First-principles data

- Co(CH₃CH(CH₂)NC(CH₃)NCH(CH₃)CH₃) adsorbed on Co/Si-terminated CoSi(100): rev-vdW-DF2 shortest bond from adsorbate Co to surface Si 2.20 Å, shortest bond from adsorbate Co to surface Co 2.55 Å, shortest bond from adsorbate C to surface Si 1.92 Å, shortest bond from adsorbate N to surface Co 1.93 Å, longest C-C bond length within the adsorbate 1.53 Å, longest Co-N bond length within the adsorbate 1.96 Å